Computed values

| Compound | Symmetry | Case | Method | Remark | Result |
|---|---|---|---|---|---|
| C2SeTiZr4 | P-6m2 | - | LDA | - | density of states within about 0.2 eV of the Fermi energy 0.459 states/eV per atom |
| Sr4CaZn intermetallic | P4/mmm | - | rev-vdW-DF2 | - | density of states within about 0.2 eV of the Fermi energy 1.144 states/eV per atom |
| Ti7Mn2 intermetallic | C2/m | - | r²SCAN | - | cell volume per atom 15.4 Å3/atom |
| FH7Lu8O8 | R3m | 20 GPa | GGA-PBEsol | - | cell volume per atom 10.3 Å3/atom |
| Cs2Cu2ZrTe4 (cesium copper zirconium telluride) | P1 | - | r²SCAN | doubtful | hole effective mass (harmonic mean over directions) 0.621 mₑ |
| chalcopyrite ZnSnP2 | I-42d | +2% biaxial strain in the (001) plane, other dimensions held | B3LYP | - | energy at which optical absorption first reaches 10 per micrometre 2.632 eV; optical reflectance for 589 nm light 31.36 %; refractive index at 589 nm 3.537; 589 nm extinction coefficient 0.163; refractive index at 193 nm 1.826; 193 nm extinction coefficient 2.806 |
| Ru2Co2Ni3 intermetallic | Cmmm | - | r²SCAN | - | density of states within about 0.2 eV of the Fermi energy 0.903 states/eV per atom; near-E_F spin polarization -10.97 %; maximum local spin moment 2.091 μB |
| RhSn2 | Fm-3m | - | RPA@r2SCAN | - | formation energy -0.44 eV per atom |
| Lu6In2N (lutetium indium nitride) | Fm-3m | - | r²SCAN | - | formation energy -0.73 eV per atom |
| La4Fe4AlGa | C2 | - | PET-OMat-S (machine-learned potential) | - | cell volume per atom 21.1 Å3/atom |
| LaVS4 (lanthanum vanadium sulfide) | I4_1/a | - | AM05 | - | hole effective mass (harmonic mean over directions) 1.262 mₑ |
| Hf3GeO | Cmcm | -2.4% uniaxial strain along [100] | PET-OMAD-S (machine-learned potential) | - | cell volume per atom 15.6 Å3/atom |